Simulation summary

Calculations on Nb3Ti3GeSi2 [P-62m, no. 189] with SG4 (remark: doubtful: it includes the strain energy of another functional's geometry) yield a formation energy from the elements of -0.73 eV atom⁻¹. Calculations on CdSnBi2 [I-42d] with DFT-PBEsol yield a formation energy from the elements of 0.11 eV atom⁻¹. With r2SCAN+rVV10, we obtain for CuAgBa2 [P21/m, no. 11] a formation energy from the elements of -0.08 eV atom⁻¹. Calculations on SnZn4Sc3Si [P-6, no. 174] with MACE-MPA-0 (machine-learned potential) yield a formation energy from the elements of -0.48 eV atom⁻¹. Calculations on GaAg3Sr [I4mm, no. 107] with DFT-r2SCAN yield a formation energy from the elements of -0.23 eV atom⁻¹. With TM, we obtain for Mg4La4Bi3SbO2 [Amm2] (remark: doubtful: it includes the strain energy of another functional's geometry) a formation energy from the elements of -1.33 eV atom⁻¹. Calculations on TlLa5SeS3 [Cm, no. 8] with DFT-r2SCAN yield a formation energy from the elements of -2.00 eV atom⁻¹. Calculations on V3Ti2C4 [C2/m, no. 12] with PET-OMAD-S (machine-learned potential) yield a formation energy from the elements of -0.73 eV atom⁻¹. Calculations on Cu6NiCo3 [C2, no. 5] with DFT-HSE06 (remark: doubtful: it includes the strain energy of another functional's geometry) yield a formation energy from the elements of 0.03 eV atom⁻¹. Calculations on Co5Nb [Cmmm, no. 65] with MACE-MPA-0 (machine-learned potential) yield a formation energy from the elements of -0.05 eV atom⁻¹. With DFT-PBEsol, we obtain for PdBaSiGe2 [I4mm, no. 107] a formation energy from the elements of -0.62 eV atom⁻¹. With r2SCAN+D3(BJ), we obtain for GaAgP2SeS5 [P1, no. 1] a formation energy from the elements of -0.43 eV atom⁻¹.